First-principles data

When Nb(110) on HfO2(100) (polar orthorhombic hafnia structure) is calculated with r²SCAN+rVV10, the spacing is 1.43 Å. We ran r²SCAN+rVV10 on the Sn(100)/ZnO(11−20) interface and found that its spacing is 2.31 Å. We ran r²SCAN+rVV10 on Cr(110) on NaTaO3(001) (orthorhombic perovskite structure) and found that its spacing is 1.28 Å. When Ir(001) on CuAlO2(01−12) (delafossite structure) is calculated with r²SCAN+rVV10, the spacing is 1.77 Å. When the In(101)/LaScO3(001) interface is calculated with r²SCAN+rVV10, the spacing is 2.46 Å. We ran r²SCAN+rVV10 on the V(110)/baddeleyite-type HfO2(−111) interface and found that its spacing is 1.29 Å. When Ti(0001) on LiF(001) (rock salt structure) is calculated with r²SCAN+rVV10, the spacing is 2.44 Å. We ran r²SCAN+rVV10 on the Zr(0001)/ThO2(111) interface and found that its spacing is 1.27 Å. When the Ir(111)/KBr(110) interface is calculated with r²SCAN+rVV10, the spacing is 2.76 Å. When Ta(110) on La2O3(0001) (A-type sesquioxide structure) is calculated with r²SCAN+rVV10, the spacing is 1.50 Å. We ran r²SCAN+rVV10 on the V(110)/SrO-terminated SrTiO3(001) interface and found that its spacing is 2.23 Å. When the Ir(001)/Ta2O5(111) interface is calculated with r²SCAN+rVV10, the spacing is 1.66 Å.